When near-interfacial V_O defect containing 2 added F atoms, m-HfO2(001) on a-SiO2 (0.2 Å inside the m-HfO2 layer, measured from interface 1) is calculated with r²SCAN (remark: one site in one model; includes a wider rearrangement of the stack; not checked against measurements), the binding energy of 2 F relative to free atoms (positive = bound), in charge state 0 before and after is 11.54 eV, the binding energy of 2 F relative to free atoms (positive = bound), in charge state -1 before and after is 11.41 eV and the binding energy (positive if bound) relative to 2 free F atoms (Fermi level at the CBM of monoclinic HfO2) is 11.59 eV.